DFT results

Calculations on tetragonal BaLuTe2Br [P4/mmm] with WC yield a cell volume per atom of 35.6 Å³/atom.

Calculations on orthorhombic ordered CsCaAs0.25P0.25Sb0.5 [Aem2] (under 1.5 GPa pressure) with r2SCAN yield a cell volume per atom of 37.6 Å³/atom.

Calculations on monoclinic Sn3Cd4SeTe6 [C2/m] (with the lattice vectors of Sn3Ge4SeTe6) with HSE06 yield a calculated band-gap energy of 0.00 eV.

With MVS, we obtain for tetragonal CrPt3 [I4/mmm] (opposite spins on successive (110) layers) a calculated band-gap energy of 0.00 eV.